Computed values

[rigid-ion Morse (force field)] orthorhombic TiSi2O6 in C222, orthorhombic, C222 order with 33% unlike pairs: energy relative to the C222 ordering with 67% unlike pairs = 10.56 meV/atom